Simulation summary

r2SCAN+rVV10 gives a free-standing (100) film of 6 cation layers cut from cubic (Fm-3m) ZrO2 (with 1 H2O taken up on each face per 26 Å² cell) (remark: not checked against measurements; the film left that phase as it relaxed, and what it became depends on the search) an excess stress per face along the cell's 5.08 Å edge (positive if tensile) of -0.68 N/m, an excess stress per face perpendicular to the cell's 5.08 Å edge (positive if tensile) of -0.13 N/m and a magnitude of the shear excess stress per face along the cell's 5.08 Å edge of 2.08 N/m.